First-principles data

crystal & symmetry & method & result \\
\hline
TaRuFe4 & F-43m & DFT-PBEsol & density of states within about 0.2 eV of the Fermi level 1.274 states/eV per atom; spin polarisation near the Fermi level -3.98 %; largest spin moment on one atom 1.479 μB \\
tetragonal Ta$_{3}$V & No. 123 & DFT-PBEsol & density of states within about 0.2 eV of the Fermi level 1.535 states/eV per atom; mean Fermi velocity 4.381 10⁵ m/s; Drude plasma energy (mean over directions) 8.307 eV; Drude plasma energy (in the basal plane) 8.300 eV; Drude plasma energy (along c) 8.321 eV; resistivity times mean free path, ρλ (mean over directions) 4.078 10⁻¹⁶ Ω m² \\